DFT results

[r²SCAN] GaRhNiTi (F-43m): average Bader volume of Ti = 9.3 Å^3, average Bader volume of Ni = 13.2 Å^3, average Bader volume of Rh = 18.4 Å^3, average Bader volume of Ga = 12.7 Å^3
[r2SCAN+rVV10] LaTiSb3 (Pbcm): average Bader volume of La = 23.3 Å^3, average Bader volume of Ti = 11.7 Å^3, average Bader volume of Sb = 32.6 Å^3
[r²SCAN] Fe3Ni2 (R-3m): average Bader volume of Fe = 11.3 Å^3, average Bader volume of Ni = 11.6 Å^3
[r²SCAN] In12RuLa4 (Im-3m): average Bader volume of La = 24.1 Å^3, average Bader volume of Ru = 22.9 Å^3, average Bader volume of In = 26.7 Å^3
[r²SCAN] Sr3GeO5 (I4cm): average Bader volume of Sr = 16.5 Å^3, average Bader volume of Ge = 7.7 Å^3, average Bader volume of O = 15.2 Å^3
[r²SCAN] Ti4NbPd3 (P4/mmm): average Bader volume of Ti = 11.1 Å^3, average Bader volume of Nb = 21.0 Å^3, average Bader volume of Pd = 21.2 Å^3
[r2SCAN+U] BaCr3B4O12 (R32): average Bader volume of Ba = 20.5 Å^3, average Bader volume of Cr = 7.6 Å^3, average Bader volume of B = 1.5 Å^3, average Bader volume of O = 12.9 Å^3
[r2SCAN+U+rVV10] CrF5 (chromium pentafluoride) (P21): average Bader volume of Cr = 5.9 Å^3, average Bader volume of F = 13.8 Å^3
[r2SCAN+rVV10] SnBa4S5 (I4): average Bader volume of Ba = 27.4 Å^3, average Bader volume of Sn = 27.5 Å^3, average Bader volume of S = 35.1 Å^3
[r2SCAN+U] CoKF4 (Cmcm): average Bader volume of K = 18.9 Å^3, average Bader volume of Co = 7.2 Å^3, average Bader volume of F = 14.9 Å^3
[r2SCAN+rVV10] ordered SiSe1.5S0.5 (Cm): average Bader volume of Si = 7.6 Å^3, average Bader volume of Se = 37.8 Å^3, average Bader volume of S = 34.5 Å^3
[r²SCAN] CuPtNbMg (F-43m): average Bader volume of Mg = 5.2 Å^3, average Bader volume of Nb = 14.6 Å^3, average Bader volume of Pt = 26.4 Å^3, average Bader volume of Cu = 16.1 Å^3
[r²SCAN] Au5Pt2Pd5 (C2/m): average Bader volume of Pd = 14.8 Å^3, average Bader volume of Pt = 16.8 Å^3, average Bader volume of Au = 16.9 Å^3
[r²SCAN] AlHfPt2 (P63/mmc): average Bader volume of Hf = 12.9 Å^3, average Bader volume of Pt = 24.4 Å^3, average Bader volume of Al = 6.0 Å^3
[r2SCAN+rVV10] Nb3Ga2S6 (R32): average Bader volume of Ga = 23.4 Å^3, average Bader volume of Nb = 13.0 Å^3, average Bader volume of S = 22.9 Å^3
[r2SCAN+rVV10] C2O3F6 (P-1): average Bader volume of C = 1.9 Å^3, average Bader volume of O = 12.1 Å^3, average Bader volume of F = 14.5 Å^3
[r2SCAN+U+rVV10] FeTe3O7Cl (P21/c): average Bader volume of Fe = 8.7 Å^3, average Bader volume of Te = 18.3 Å^3, average Bader volume of Cl = 30.6 Å^3, average Bader volume of O = 15.0 Å^3
[r²SCAN] Hf2RhPt5 (Pbam): average Bader volume of Hf = 11.4 Å^3, average Bader volume of Rh = 15.6 Å^3, average Bader volume of Pt = 17.7 Å^3
[r2SCAN+rVV10] MoTe3 (P21/c): average Bader volume of Mo = 16.1 Å^3, average Bader volume of Te = 31.6 Å^3
[r²SCAN] Ca4YS5 (I4/mmm): average Bader volume of Ca = 13.1 Å^3, average Bader volume of Y = 15.8 Å^3, average Bader volume of S = 31.4 Å^3
[r2SCAN+rVV10] GdTlSeS (R3m): average Bader volume of Tl = 30.3 Å^3, average Bader volume of Gd = 17.2 Å^3, average Bader volume of Se = 32.9 Å^3, average Bader volume of S = 30.3 Å^3
[r²SCAN] PdRh4La6 (I-42m): average Bader volume of La = 24.0 Å^3, average Bader volume of Rh = 28.5 Å^3, average Bader volume of Pd = 23.2 Å^3
[r2SCAN+U] MnLi3Sb4O12 (P1): average Bader volume of Li = 3.1 Å^3, average Bader volume of Mn = 10.0 Å^3, average Bader volume of Sb = 9.6 Å^3, average Bader volume of O = 13.5 Å^3
[r²SCAN] RuCoMg2P2 (Ibam): average Bader volume of Mg = 6.0 Å^3, average Bader volume of Co = 12.1 Å^3, average Bader volume of Ru = 17.3 Å^3, average Bader volume of P = 23.5 Å^3